Simulation summary

- thermal ALD of TiSi2 on Si/Ti-terminated C54-TiSi2(131) (axes a < b < c) from Ti(CH3)2Cp2, then SiCl4, then H2, doses: 10 Pa for 2 s then 100 Pa for 10 s then 100 Pa for 10 s, with 5 s purges: a mean-field microkinetic model on optB88-vdW//rev-vdW-DF2 (worse than guessing on published processes) (remark: this model missed its lab check; the model has no sink for the precursor's carbon, so any that stays limits growth; no growth of TiSi2, with solid SiC favoured; that may be false, as this functional puts deposition too far uphill) net Si growth per cycle (300 °C) 0.090 atoms/nm², net Ti growth per cycle (300 °C) 0.046 atoms/nm²